[PBEsol+U] CaMoO4 (I4_1/amd): average electron effective mass = 1.12 m₀
[DFT (PBE)] Li2TaSbO6 (R-3): average electron effective mass = 0.63 m₀
[DFT (PBEsol)] ordered CdSn0.5Ge0.5O3 (R3): average electron effective mass = 0.15 m₀
[GFN1-xTB (tight binding)] SnSi4GeC6 (Cm): average electron effective mass = 0.45 m₀
[DFT (PBEsol)] ordered Mg0.5Zn0.5In2O4 (F-43m): average electron effective mass = 0.20 m₀
[PBE+D3(BJ)] BiSbI6 (R3): average electron effective mass = 0.49 m₀
[AM05] YInH6O6 (P-6): average electron effective mass = 0.38 m₀
[non-SCC DFTB+LJ (tight binding)] rhombohedral MoS2, nanosheet, 1L: average electron effective mass = 0.61 m₀
[DFT (PBEsol)] LaY2ScO6 (R3): average electron effective mass = 0.79 m₀
[r2SCAN meta-GGA] ordered RbBSe0.5S2.5 (P2_1): average electron effective mass = 1.59 m₀
[LDA (VWN)] WMoS2Se2 (Pm) (remark: doubtful): average electron effective mass = 0.58 m₀
[DFT (PBEsol)] Na2PtH4 (I4/mmm): average electron effective mass = 0.53 m₀
[DFT (PBE)] MgCdZnS2O (Cmc21): average electron effective mass = 0.19 m₀
[DFT (PBEsol)] CdHgZnTe3 (Imm2) (remark: doubtful: the gap is so narrow that the bands may be inverted): average electron effective mass = 0.02 m₀
[revTPSS] FeTeS (Pmn21): average electron effective mass = 0.41 m₀
[DFT (PBEsol)] ordered Sn0.5Ge2.5N4 (Pm): average electron effective mass = 0.22 m₀